First-principles data

Within DFT-PBEsol, VNiAs in F-43m (at the lattice parameters of VNiSb) is found to have a VRH Poisson's ratio of 0.348, a polycrystalline longitudinal elastic wave velocity v_l of 4.097 km s⁻¹, a polycrystalline transverse sound velocity of 1.979 km s⁻¹ and a Debye temperature (elastic) of 260.6 K.

Fe2CoNi in P4/mmm was studied in DFT (LDA), where its ΔH_f equals 0.1 eV per atom.

MgCd2ZnO4 in P3m1 (-1.5% (11-20) biaxial strain) was studied in HSE06@PBE, where its calculated band-gap energy equals 1.8 eV.

Within DFT (LDA), Rb2LiLuCl6 in R-3m is found to have a volume per atom of 25 Å³/atom.

Within DFT-PBE, ZrO2 in P42/nmc (+1.5% biaxial strain in the (110) plane, other dimensions held) is found to have a mean nearest-neighbour (NN) spacing of 2.081 Å, a distance from oxygen to the closest atom in its first coordination shell of 2.081 Å and a distance from O to its farthest first-shell neighbor of 2.081 Å.

Within DFT-PBEsol, Sr2Zn4TlIn in R-3m is found to have a volume per atom of 22 Å³/atom.

Within Tersoff (force field), hexagonal-diamond Ge in P63/mmc (+1.5% biaxial strain in the (0001) plane, other dimensions held) is found to have a wavenumber of the lowest-lying optical phonon at the Brillouin zone centre (negative if imaginary) of 108.1 cm-1.

Sc5NiSb3 in P6_3/mcm was studied in MACE-MPA-0 (machine-learned potential), where its ΔH_f equals -0.8 eV per atom.